DFT (r2SCAN) run on Ta3Au (No. 129), NSP calculation finished: ρ = 17.31 g/cc, cohesive energy (E_coh) = 6.87 eV/atom, electronic DOS g(E_F) = 0.746 per eV per atom